Mg2 Sr1 Y1(110) slab (P4/mmm), 11.1 Å thick film by HSE06 (remark: doubtful: it includes the strain energy of another functional's geometry) -> surface formation energy 0.69 J/m2
Ga10 Pd1 Sr2(101) slab (I4/mmm), 4.3 Å thick film by r²SCAN -> surface formation energy 0.89 J/m2
Ni4 Sb2 Y1(100) slab (P4<sub>2</sub>/mnm), 3.7 Å thick film by r²SCAN -> surface formation energy 1.40 J/m2
Cd2 Hg2 Mg1 Te5(010) slab (Imm2), 6.9 Å thick film by optB88-vdW (remark: doubtful: it includes the strain energy of another functional's geometry) -> surface formation energy 0.37 J/m2